Calculated properties

Calculations on the (110) surface of Ti6Ni16Ge7 (Fm-3m) (no spin) with DFT-LDA yield a surface energy γ of 2.2 J/m².
With r2SCAN meta-GGA, we obtain for a (111) slab of In1 Th2 Zn2 (No. 65) a surface energy γ of 1.2 J/m².